First-principles data

At the B3PW91 level, orthorhombic Mo2SSe3 [Pmn21] shows a calculated band gap of 1.94 eV. At the r2SCAN meta-GGA level, monoclinic Ta5W2 [C2/m] (-1.5% biaxial (001) strain at constant perpendicular cell length) shows an average distance from each atom to its closest neighbor of 2.734 Å, a distance from tungsten to the closest atom in its first coordination shell of 2.712 Å and a longest W–neighbour distance in the first coordination sphere of 2.796 Å. At the PBEsol+DMFT level, NbCo2 [P63/mmc] shows a largest long-lived d-shell local moment in the paramagnetic state of 0.318 Bohr magnetons, a max. d-shell μ_inst of 1.753 Bohr magnetons and a QP mass enhancement of 1.415. At the HSE06 hybrid DFT level, cubic VCo2Pb [Fm-3m] (remark: doubtful: the cell isn't fully relaxed; without LO-TO splitting) shows a top zone-centre optical mode of 204 1/cm. At the HISS level, monoclinic TiWO5 [C2/c] shows a calculated band gap of 4.02 eV. According to GFN1-xTB (tight binding), orthorhombic Pb2SeTe [Imma] has a volume of 28.1 Å³/atom. According to DFT-LDA, trigonal InAl2NAs2 [P3m1] (remark: doubtful: it includes the strain energy of another functional's geometry) has a formation energy from the elements of -0.33 eV/atom. According to optB88-vdW, monoclinic benzene (C6H6) (remark: doubtful) has a hole conductivity effective mass (directional harmonic mean) of 2.780 m_e. According to DFT-LDA, cubic Cs2SnF6 [Fm-3m] has a formation energy from the elements of -3.11 eV/atom. At the MACE-MPA-0 (machine-learned potential) level, Mg2Cd2ZnO5 [Cm] shows a lowest optical-branch frequency at the BZ center (negative for an imaginary mode) of 61.82 1/cm. At the DFT (PBEsol) level, tetragonal HfZr2Mg3 [I4/mmm] shows a calculated band gap of 0.00 eV. According to WC, monoclinic Ba2InTe4 [P21/m] (biaxial ε_∥ = +3%, (001) plane) has a DOS within ~0.4 eV of E_F of 0.153 states/eV per atom. According to TM, trigonal TlPtPO6 [P312] has a calculated band gap of 0.46 eV. At the BEEF-vdW level, tetragonal HfTi3V8N4 [I4mm] (remark: doubtful: it includes the strain energy of another functional's geometry) shows a formation energy from the elements of -0.84 eV/atom. At the r²SCAN+D3(BJ) level, rhombohedral MgIn2Se4 [R-3m] shows a calculated smallest direct gap of 0.898 eV. According to r2SCAN meta-GGA, Y4AuHg [P4/mmm] has a lowest optical-branch frequency at the BZ center (negative for an imaginary mode) of 44.89 1/cm.